Calculated properties

When orthorhombic YSc3O6 (Pmn2_1, orthorhombic) is calculated with DFT-LDA (remark: doubtful: it includes the strain energy of another functional's geometry), the excess enthalpy over a mechanical mixture of Pnma Sc2O3 and Pnma Y2O3 is 59.25 meV/atom.